First-principles data

formula & space group & case & method & remark & result & observed \\
\hline
zinc-blende indium antimonide & No. 216 & - & r²SCAN & - & ΔE$_{f}$ -0.25 eV/atom & formation enthalpy -7.44 kcal/mol, or -0.161 eV/atom (298 K) \\
Mg2MoO4 & Pbca & (001) surface & r²SCAN+U & - & ionization potential 4.33 eV & - \\
ThFe$_{4}$Al$_{8}$ & No. 139 & - & r²SCAN & - & bulk modulus B$_{0}$ 118 GPa & - \\
Pt5Ge & C2/m & (110) surface & r²SCAN & - & workfunction 5.41 eV & - \\
TiNbN$_{2}$ & No. 194 & - & r²SCAN & the magnetic order is undecided & max. atomic moment 0.11 μB; volume magnetization μ$_{0M}$ 0.05 T; abs((N_↑ − N_↓)/(N_↑ + N_↓)) at E$_{F}$ 2 %; magnetic energy difference ΔE = E$_{other}$ − E$_{FM}$ (lowest-energy other order) 1 meV per magnetic atom & - \\
BiGaO$_{4}$ & No. 65 & - & r²SCAN, with faces that a learned potential relaxed and DFT didn't & - & formation energy of a 5 nm nanoparticle from MLIP-relaxed slabs (no DFT relaxation) -1.267 eV/atom & - \\
La6WO12 & R-3 & - & r²SCAN & - & cell volume per atom 16.0 Å³/atom & - \\
Rb2O2 & Immm & - & HSE06 & - & calculated electronic band gap 3.39 eV & - \\
Ba$_{4}$ZnO & No. 12 & - & r²SCAN & - & ΔE$_{f}$ -0.87 eV/atom & - \\
NaCuO & No. 139 & - & r²SCAN & - & optical dielectric constant calculated with r2SCAN 4.35 & - \\
nickel nitride & No. 182 & - & r²SCAN & - & cell volume per atom 9.6 Å³/atom & - \\
Mg$_{3}$ZnO$_{4}$ & No. 8 & - & r²SCAN & - & net magnetic moment μ 0.00 Bohr magnetons per atom & - \\
YCu$_{2}$Si$_{2}$ & No. 139 & - & r²SCAN & - & ΔE$_{f}$ -0.63 eV/atom & - \\
ScV3O9 & C2/c & - & r²SCAN+rVV10 & - & bulk modulus B$_{0}$ 33 GPa & - \\
InTe$_{2}$Se & No. 11 & - & r²SCAN+rVV10 & - & net magnetic moment μ 0.00 Bohr magnetons per atom & - \\
B$_{4}$PF$_{9}$ & No. 62 & (100) surface plane & r²SCAN & - & surface formation energy 0.03 J/m^2 & - \\